With r2SCAN meta-GGA, we obtain for CeAu4Zn2 in I4/mmm a density ρ of 13.41 g/cm³, a decomposition energy (negative if stable) of -15 meV/atom, a crystal binding energy relative to isolated atoms of 3.49 eV atom⁻¹ and a density of states at the Fermi level of 0.46 per eV per atom. With r2SCAN, with independent particles, we obtain for SmCuAl in P-62m a thin-film extinction coefficient (k) at λ = 365 nm of 2.67 and a film refractive index at 365 nm of 2.29. With r2SCAN, with independent particles, we obtain for Nb4CN3 in R-3m a thin-film extinction coefficient (k) at λ = 248 nm of 1.64 and a film refractive index at 248 nm of 2.69. Calculations on RhCuGa2 in Fm-3m with r2SCAN, for the best-conducting or the mean polarisation (remark: above a zero of ε1 at 1.97 eV that is too damped to count) yield an energy ħω_pl of the lowest plasma resonance (highest-conductivity or mean polarisation) of 13.92 eV.